Computed values

Within r2SCAN+rVV10, CsSrCuBr₄ in No. 11 is found to have a Bader partial charge averaged over Cs sites of 0.85 e, a Bader partial charge averaged over Sr sites of 1.60 e, a Bader partial charge averaged over Cu sites of 0.48 e and a Bader partial charge averaged over Br sites of -0.73 e.